Calculated properties

| formula | system | method | remark | activation energy relative to the separately adsorbed reactants [eV] |
|---|---|---|---|---|
| acac_ad + NH₃_ad → Hacac_ad + NH₂_ad on the (101̄5) surface of Ru | Hacac: acetylacetone (enol), acac: acetylacetonate | r2SCAN+rVV10//rev-vdW-DF2 | the same calculation in rev-vdW-DF2 missed its lab check | 0.98 |
| BH₃* + F* → BH₂* + HF* step on the (111) surface of Mo | - | optB88-vdW//rev-vdW-DF2 | the same calculation in rev-vdW-DF2 missed its lab check | 1.42 |
| the reaction cyclo[CCH(O)CH2CH2CCHCH2CH]* + O* → cyclo[CCH(O)CH2CH2CCHCHCH]* + OH* on Rh(111) | - | r2SCAN+rVV10//rev-vdW-DF2 | the same calculation in rev-vdW-DF2 missed its lab check; the slab's lower magnetic state isn't used | 1.41 |
| the reaction HCOOH* + Cl* → HCOO* + HCl* on Ir(111) | - | RPBE//rev-vdW-DF2 | the top lies below the separated reactants or products | 0.44 |